{"compound": "gaseous AlBr3(NCMe)", "system": "name: (acetonitrile)tribromoaluminium", "method": "PBE0-D3(BJ)//ωB97X-D3(BJ)", "remark": "not checked against measurements", "ionisation energy (vertical) [eV]": 9.23, "IE_ad [eV]": 8.93, "vertical EA [eV]": 0.24, "EA (adiabatic) [eV]": 1.42, "VDE of the anion [eV]": 3.10}
{"compound": "gaseous SiF3(NHMe)", "system": "name: trifluoro(methylamino)silane", "method": "ωB97M-V//ωB97X-D3(BJ)", "remark": "not checked against measurements", "ionisation energy (vertical) [eV]": 10.30, "IE_ad [eV]": 9.62}
{"compound": "gaseous ScCl3(NH3)", "system": "name: amminetrichloroscandium", "method": "r²SCAN-D4//ωB97X-D3(BJ)", "remark": "not checked against measurements", "ionisation energy (vertical) [eV]": 10.21, "IE_ad [eV]": 9.97, "vertical EA [eV]": 0.40, "EA (adiabatic) [eV]": 0.67, "VDE of the anion [eV]": 1.43}
{"compound": "gaseous TiF2(NH3)", "system": "name: amminedifluorotitanium", "method": "r²SCAN-D4//ωB97X-D3(BJ)", "remark": "not checked against measurements", "ionisation energy (vertical) [eV]": 6.69, "IE_ad [eV]": 6.39, "vertical EA [eV]": 0.28, "EA (adiabatic) [eV]": 0.35, "VDE of the anion [eV]": 0.36}
{"compound": "gaseous Zr(NMe2)4", "system": "name: tetrakis(dimethylamido)zirconium (TDMAZ)", "method": "ωB97M-V//ωB97X-D3(BJ)", "remark": "not checked against measurements", "ionisation energy (vertical) [eV]": 7.52, "IE_ad [eV]": 6.79}
{"compound": "gaseous ZnMe2", "system": "name: dimethylzinc", "method": "PBE0-D3(BJ)//ωB97X-D3(BJ)", "ionisation energy (vertical) [eV]": 9.26}
{"compound": "gaseous Hf(NMe2)3(OEt)", "system": "name: tris(dimethylamido)(ethoxo)hafnium", "method": "ωB97M-V//ωB97X-D3(BJ)", "remark": "not checked against measurements", "ionisation energy (vertical) [eV]": 7.71, "IE_ad [eV]": 6.99}
{"compound": "gaseous MoO2(NMe2)", "system": "name: (dimethylamido)dioxomolybdenum", "method": "r²SCAN-D4//ωB97X-D3(BJ)", "remark": "not checked against measurements", "ionisation energy (vertical) [eV]": 8.16, "IE_ad [eV]": 7.85, "vertical EA [eV]": 1.13, "EA (adiabatic) [eV]": 1.32, "VDE of the anion [eV]": 1.31}
{"compound": "gaseous SiH(NCO)", "system": "name: hydrido(isocyanato)silicon", "method": "ωB97M-V//ωB97X-D3(BJ)", "remark": "not checked against measurements", "ionisation energy (vertical) [eV]": 9.14, "IE_ad [eV]": 8.79, "vertical EA [eV]": 0.90, "EA (adiabatic) [eV]": 1.09, "VDE of the anion [eV]": 1.23}
{"compound": "gaseous VOF3", "system": "name: trifluorooxovanadium", "method": "PBE0-D3(BJ)//ωB97X-D3(BJ)", "remark": "not checked against measurements", "ionisation energy (vertical) [eV]": 13.77, "IE_ad [eV]": 12.87, "vertical EA [eV]": 1.90, "EA (adiabatic) [eV]": 2.74, "VDE of the anion [eV]": 3.54}
{"compound": "gaseous InCl(NMe2)2", "system": "name: chlorobis(dimethylamido)indium", "method": "PBE0-D3(BJ)//ωB97X-D3(BJ)", "remark": "not checked against measurements", "ionisation energy (vertical) [eV]": 7.51, "IE_ad [eV]": 7.39, "EA (adiabatic) [eV]": 1.29, "VDE of the anion [eV]": 2.24}
{"compound": "gaseous InH3(py)", "system": "name: trihydrido(pyridine)indium", "method": "B2GP-PLYP-D3(BJ)//ωB97X-D3(BJ)", "remark": "not checked against measurements", "ionisation energy (vertical) [eV]": 9.14, "adiabatic ionization energy (cation is a weakly bound complex of fragments) [eV]": 7.38, "vertical EA [eV]": 0.05, "EA (adiabatic) [eV]": 0.48, "VDE of the anion [eV]": 0.72}
{"compound": "gaseous BH2(NMe3)", "system": "name: dihydrido(trimethylamine)boron", "method": "PBE0-D3(BJ)//ωB97X-D3(BJ)", "remark": "not checked against measurements", "ionisation energy (vertical) [eV]": 5.81, "IE_ad [eV]": 5.25}
{"compound": "gaseous SnHBr3", "system": "name: tribromohydridotin", "method": "ωB97M-V//ωB97X-D3(BJ)", "remark": "not checked against measurements", "ionisation energy (vertical) [eV]": 10.84, "IE_ad [eV]": 10.11, "vertical EA [eV]": 0.72, "EA (adiabatic) [eV]": 2.04, "VDE of the anion [eV]": 3.19}
{"compound": "gaseous HfMe(NMe2)", "system": "name: (dimethylamido)(methyl)hafnium", "method": "PBE0-D3(BJ)//ωB97X-D3(BJ)", "remark": "not checked against measurements; the spin-orbit correction may lower a closed shell slightly too much", "ionisation energy (vertical) [eV]": 6.14, "IE_ad [eV]": 5.92}
{"compound": "gaseous Nb(NtBu)F", "system": "name: (tert-butylimido)fluoroniobium", "method": "PBE0-D3(BJ)//ωB97X-D3(BJ)", "remark": "not checked against measurements", "ionisation energy (vertical) [eV]": 7.07, "IE_ad [eV]": 6.82, "vertical EA [eV]": 0.85}
{"compound": "gaseous ZnMe2(NHMe2)", "system": "name: (dimethylamine)dimethylzinc", "method": "B2GP-PLYP-D3(BJ)//ωB97X-D3(BJ)", "remark": "not checked against measurements", "ionisation energy (vertical) [eV]": 8.46, "IE_ad [eV]": 7.47}
{"compound": "gaseous Rh(N2)", "system": "name: (dinitrogen)rhodium", "method": "CCSD(T)//ωB97X-D3(BJ)", "remark": "not checked against measurements", "ionisation energy (vertical) [eV]": 7.42, "IE_ad [eV]": 7.31, "vertical EA [eV]": 0.71, "VDE of the anion [eV]": 1.19}
{"compound": "gaseous Al(O)H", "system": "name: hydridooxoaluminium", "method": "r²SCAN-D4//ωB97X-D3(BJ)", "remark": "not checked against measurements", "ionisation energy (vertical) [eV]": 10.00, "IE_ad [eV]": 9.74, "EA (adiabatic) [eV]": 1.17, "VDE of the anion [eV]": 1.75}
{"compound": "gaseous GaH2Ph", "system": "name: dihydrido(phenyl)gallium", "method": "CCSD(T)//ωB97X-D3(BJ)", "remark": "not checked against measurements", "ionisation energy (vertical) [eV]": 9.36, "IE_ad [eV]": 9.01, "vertical EA [eV]": 0.27, "EA (adiabatic) [eV]": 0.42, "VDE of the anion [eV]": 0.96}
{"compound": "gaseous CoCl(CO)", "system": "name: carbonylchlorocobalt", "method": "r²SCAN-D4//ωB97X-D3(BJ)", "remark": "not checked against measurements", "ionisation energy (vertical) [eV]": 9.35, "IE_ad [eV]": 9.20, "EA (adiabatic) [eV]": 1.99, "VDE of the anion [eV]": 2.10}
{"compound": "gaseous GeH3(vinyl)", "system": "name: vinylgermane", "method": "ωB97M-V//ωB97X-D3(BJ)", "remark": "not checked against measurements", "ionisation energy (vertical) [eV]": 10.16, "IE_ad [eV]": 9.55}
{"compound": "gaseous RuF(CO)3", "system": "name: tricarbonylfluororuthenium", "method": "CCSD(T)//ωB97X-D3(BJ)", "remark": "not checked against measurements", "ionisation energy (vertical) [eV]": 9.26, "IE_ad [eV]": 8.08, "vertical EA [eV]": 2.46, "EA (adiabatic) [eV]": 2.80, "VDE of the anion [eV]": 3.63}
{"compound": "gaseous SiH2F2", "system": "name: difluorosilane", "method": "B2GP-PLYP-D3(BJ)//ωB97X-D3(BJ)", "ionisation energy (vertical) [eV]": 12.90, "IE_ad [eV]": 11.98}
{"compound": "gaseous Ru(cod)", "system": "name: (1,5-cyclooctadiene)ruthenium", "method": "PBE0-D3(BJ)//ωB97X-D3(BJ)", "remark": "not checked against measurements", "ionisation energy (vertical) [eV]": 6.15, "IE_ad [eV]": 6.06}
{"compound": "gaseous BOF", "system": "name: fluorooxoboron", "method": "CCSD(T)//ωB97X-D3(BJ)", "remark": "not checked against measurements", "ionisation energy (vertical) [eV]": 13.57, "IE_ad [eV]": 13.07}
{"compound": "gaseous ICN", "system": "name: cyanogen iodide", "method": "ωB97M-V//ωB97X-D3(BJ)", "ionisation energy (vertical) [eV]": 10.77, "IE_ad [eV]": 10.74}
{"compound": "gaseous SiMe3F", "system": "name: fluorotrimethylsilane", "method": "ωB97M-V//ωB97X-D3(BJ)", "remark": "not checked against measurements", "ionisation energy (vertical) [eV]": 10.84, "IE_ad [eV]": 9.83}
{"compound": "gaseous NiMe2", "system": "name: dimethylnickel", "method": "B2GP-PLYP-D3(BJ)//ωB97X-D3(BJ)", "remark": "not checked against measurements; a ground state's spin is unsure", "ionisation energy (vertical) [eV]": 8.71}
{"compound": "gaseous SiEt(NMe2)3", "system": "name: tris(dimethylamino)(ethyl)silane", "method": "B2GP-PLYP-D3(BJ)//ωB97X-D3(BJ)", "remark": "not checked against measurements", "ionisation energy (vertical) [eV]": 7.44, "IE_ad [eV]": 7.11}
{"compound": "gaseous IF3", "system": "name: iodine trifluoride", "method": "B2GP-PLYP-D3(BJ)//ωB97X-D3(BJ)", "remark": "not checked against measurements", "ionisation energy (vertical) [eV]": 11.21, "IE_ad [eV]": 11.10, "vertical EA [eV]": 1.32, "EA (adiabatic) [eV]": 2.70, "VDE of the anion [eV]": 3.87}
{"compound": "gaseous ZrF4(NMe3)", "system": "name: tetrafluoro(trimethylamine)zirconium", "method": "ωB97M-V//ωB97X-D3(BJ)", "remark": "not checked against measurements", "ionisation energy (vertical) [eV]": 10.70, "adiabatic ionization energy (cation is a weakly bound complex of fragments) [eV]": 8.65}